Computed values

Compound	Space group	Case	Theory	Result	experiment
NbWS<sub>4</sub>	-	2D form	GFN1-xTB (tight binding)	calculated band-gap energy 0.00 eV	-
SiGe	Pmm2, #25	-	HSEsol	calculated band-gap energy 0.98 eV	Si0.5Ge0.5 (alloy, amorphous): optical gap = 1.43 eV (film, hydrogenated a-Si,Ge:H, about 50 at.% Ge, magnetron sputtered, Tauc plot)
In4AlAs3Sb2	Cm	-	PET-OMat-S (machine-learned potential)	lowest ω<sub>opt</sub>(Γ) (< 0 if imaginary) 37.33 cm^-1	-
Ga2In3As5	R3m	-	optB88-vdW	volume 27.7 Å³/atom	-
tetragonal PbVO<sub>3</sub>	-	spins alternating (110) planes	r2SCAN	magnetization M 0.00 μ_B/atom	-
Sn<sub>2</sub>SiS<sub>4</sub>	P2<sub>1</sub>/c, #14	+3% uniaxial strain along [010]	LDA	calculated band-gap energy 1.73 eV	unstrained Sn2SiS4 (monoclinic, P21/c): band gap = 2.0 eV
Al<sub>4</sub>PN<sub>3</sub>	P-43m, #215	-	LDA	G<sub>Hill</sub> 90.16 GPa; Young's modulus (Voigt–Reuss–Hill average) 227.1 GPa; elastic stiffness constant C<sub>11</sub> 233.1 GPa; elastic stiffness constant C<sub>12</sub> 119.4 GPa; elastic stiffness constant C<sub>44</sub> 122.8 GPa; Poisson's ratio ν<sub>H</sub> in the Hill approximation 0.259	-
La<sub>3</sub>ScO<sub>6</sub>	R3, #146	-	PBEsol	density 5.397 g/cm³; nearest-neighbor distance averaged over all atoms 2.219 angstrom; a-axis length 5.946 angstrom; lattice constant c 16.81 angstrom; La-site bond length averaged over the 6 nearest neighbours 2.425 angstrom	-